compound & symmetry & system & functional & result \\
\hline
LaCu3 & Cmcm & (010) surface, slab: large & r2SCAN meta-GGA & F adsorption energy (r2SCAN) -2.833 eV \\
Mg2Ag3Ga & P2/m & - & BEEF-vdW & formation energy -0.15 eV per atom \\
cubic spinel ZnIn2O4 & - & - & DFT (PBEsol) & Wulff-averaged surface energy 1.14 J m-2; Wulff shape flatness 1; elongation of the equilibrium morphology 1; equilibrium crystal shape (ECS) sphericity Ψ 0.945; energy of formation for a particle 5 nanometres in size -1.451 eV per atom \\
RbNaSe2O7 & P-1 & - & r2SCAN meta-GGA & volume per atom 16.0 Å^3/atom \\
B4 Li6 O12 Zn3 & P-1 & - & r2SCAN meta-GGA & compression modulus 84 GPa \\
Ge1 Si1 Te3 & P-1 & - & r2SCAN+rVV10 & net magnetization 0.00 μB per atom \\
Ga3 Pd7 & C2/m & - & r2SCAN meta-GGA & compression modulus 167 GPa \\
Ir1 La6 O12 & R-3 & (0001) face & r2SCAN meta-GGA & γ_surf 0.72 J m-2 \\
Co2 O6 Sr3 & R-3c & - & HSE06 hybrid DFT & computed electronic band gap 2.69 eV \\
Cu4 Mn1 Sn1 & F-43m & - & r2SCAN meta-GGA & shear modulus 63 GPa; Young's modulus E 163 GPa \\
As2 Se6 Te1 & C2/m & - & r2SCAN+rVV10 & formation energy 0.00 eV per atom \\
Hf1 La1 N2 & R-3m & - & r2SCAN meta-GGA & shear modulus 125 GPa; Young's modulus E 309 GPa \\